Task: estimate the RPBE//rev-vdW-DF2 result for Si2Cl6 adsorbed on Ni-terminated δ-Ni2Si(100) (axes b < a < c) precovered with 3.8 Cl per nm² (1.05 nm² cell) (remark: the same calculation in rev-vdW-DF2 missed its lab check on clean surfaces; the layer rearranges into a higher form than its reference, and a lower one may exist).
Answer: surface binding energy of the adsorbate, E$_b$ (negative if bound) 0.46 eV and adsorption energy difference from the bare surface (positive if weaker) 0.19 eV

Task: estimate the RPBE//rev-vdW-DF2 result for CH$_2$CNH surface species on a NiAl(100) slab with aluminum termination (remark: the same calculation in rev-vdW-DF2 missed its lab check).
Answer: surface binding energy of the adsorbate, E$_b$ (negative if bound) -2.59 eV and formation energy referenced to gas-phase CH$_4$, NH$_3$ and H$_2$ 1.84 eV

Task: estimate the RPBE//rev-vdW-DF2 result for atomic Cl adsorbed on Rh(211) precovered with 3.7 P per nm² (1.07 nm² cell) (remark: the same calculation in rev-vdW-DF2 missed its lab check on clean surfaces).
Answer: surface binding energy of the adsorbate, E$_b$ (negative if bound) -3.05 eV and adsorption energy difference from the bare surface (positive if weaker) 0.35 eV

Q: What does optB88-vdW//rev-vdW-DF2 give for the SiH$_2$Cl$_2$ adsorbate on the silicon-terminated (10$\bar{1}$2) face of NbSi$_2$ already covered by 13.7 additional silicon atoms per square nanometer (periodic surface cell of 1.53 square nanometres) (remark: the same calculation in rev-vdW-DF2 missed its lab check on clean surfaces; the layer has a lower arrangement that the search missed)?
A: The surface binding energy of the adsorbate, E$_b$ (negative if bound) is -0.54 eV.